Within r2SCAN, a freestanding 1.17 nm thick membrane with (110) surface orientation, made of Nb in No. 229 (5 atomic layers) is found to have a density of states at the Fermi level of 1.28 states/(eV atom).
Within LAK on r²SCAN geometries, a Ga atom (neighbours O at 1.90, 1.94, 2.02 and 2.15 Å; H at 1.56 Å; nearest metal Ga at 2.95 Å; 1.56 Å from the defect) at an O vacancy holding one H (charge -1; as H on metal; the missing O was bonded to 2 Ga and 1 Zn; nearest metals Ga at 1.9 Å, Zn at 2.5 Å, Ga at 2.9 Å, Ga at 3.1 Å and In at 3.6 Å) in amorphous InGaZnO₄ (remark: such values missed their lab check; a learned potential made the glass; metals trap two of the electrons, and in HSE06 such forms are almost never as stable as charge +1; includes a lasting rearrangement of the glass) is found to have a C_Q(⁷¹Ga) of -25.1 MHz and an asymmetry ηQ of the quadrupole coupling tensor of 0.72.
Within r2SCAN, Al_W substitutional defect in amorphous Ta₄₀W₃₅Si₂₅ (mean over sites) (remark: not checked against measurements; a learned potential made the glass; only 2 sites gave a value) is found to have a substitution energy with bulk Al and bulk W as reference states of -0.24 eV.
Within rev-vdW-DF2//r²SCAN+rVV10, N₂O on the monoclinic HfO₂(1̄11) facet, hydroxylated with 2.3 terminal and 2.3 bridging OH per nm² and carrying 2.3 H₂O per nm² (coverage 0.76 per nm², intact) (remark: not checked against measurements) is found to have a binding energy to the surface (negative if bound) of -0.38 eV.
Within ωB97M-V//ωB97X-D3(BJ), the gas-phase dissociative ionization e⁻ + AlCl3(PH3) → AlCl2(PH3) + Cl⁺ + 2 e⁻ (remark: not checked against measurements) is found to have a thermochemical threshold at 0 K of 18.27 eV.
Within r²SCAN on r²SCAN+rVV10 geometries, a Cl atom (in Cl3HfMgO; bonded to Hf; accepting an H bond from O; one of 2 alike) of the adsorbed product of the step Mg-O-H* + HfCl4 → Mg-O-HfCl3* + HCl (earlier: MgCp2 binds at O-H and loses Cp as CpH, then H2O replaces the grafted group's Cp with OH, releasing CpH) on α-cristobalite SiO2(101) with 4.9 single silanols per nm² (coverage 0.61 per nm²) (remark: the product may have lower forms) is found to have an atoms-in-molecules (AIM) charge on Cl in the ground state of -0.65 e, a Bader charge of Cl with the core hole (hole charge included) of 0.09 e and an adsorbate's uptake of Bader electrons in response to core ionisation (overstates the charge transfer) of 0.05.
gaseous B(allyl)Me2 was studied in PBE0-D3(BJ), where its molecular dipole equals 0.65 D, its HOMO energy, E_HOMO equals -7.03 eV, its computed ΔE_HOMO-LUMO equals 6.74 eV, its zero-point energy (ZPE) equals 385.1 kJ/mol, its absolute entropy at 298 K (standard state) equals 379 J/(mol K) and its strongest IR band position (harmonic) equals 1329 cm-1.
neutral loss of SiH₃ on electron ionization of gaseous Sb(SiH₃)₂ (products: Sb(SiH₃)⁺ + SiH₃ + 2 e⁻) was studied in ωB97M-V//ωB97X-D3(BJ) (remark: not checked against measurements), where its thermochemical threshold at 0 K equals 10.58 eV.
Within r²SCAN+rVV10//rev-vdW-DF2, the reaction CNH* → CN* + H* on Al-terminated RuAl(100) (remark: not checked against measurements) is found to have a ΔEr (each adsorbed species calculated separately) of -0.14 eV.
The reaction [C5H7O2]* + Hf(OiPr)4 → OiPr* + [C5H7O2]Hf(OiPr)3 (Hf(OiPr)4 = tetraisopropoxohafnium) at a full inhibitor layer of acetylacetone (enol) (bound by Hacac + NH2* → C5H7O2* + NH3; 3.4 per nm²) on amorphous Si₃N₄ surface with 4.3 NH₂ nm⁻² and 4.3 NH nm⁻² (1.16 nm² cell) was studied in optB88-vdW//r²SCAN+rVV10 (remark: not checked against measurements; crowded by its periodic images; from a constrained structure, not a true saddle; its edge-sharing tetrahedra may be unusually reactive; one patch of a glass that a learned potential made; the slab has a lower form), where its ΔE‡ (from the adsorbed state) equals 5.68 eV.
Within r2SCAN, a Zn atom (with a share of the trapped electrons; neighbours O at 1.97, 2.02 and 2.14 Å; nearest metal Zn at 2.55 Å; 1.67 Å from the defect) at an O vacancy (charge 0; the missing O was bonded to 4 Zn; nearest metals Zn at 1.7 Å, Zn at 1.9 Å, Zn at 1.9 Å, Zn at 3.0 Å and In at 3.4 Å) in a-InGaZnO (In:Ga:Zn = 1:1:4) (remark: a learned potential made the glass) is found to have a s-electron gain inside the atomic sphere vs. the same atom with no defect of 0.04.
Within PBE0-D3(BJ)//ωB97X-D3(BJ), the gas-phase dissociation SnCl2(SMe2) → SnCl2 + Me2S (remark: not checked against measurements) is found to have a bond strength (BDE, 0 K) of 0.92 eV.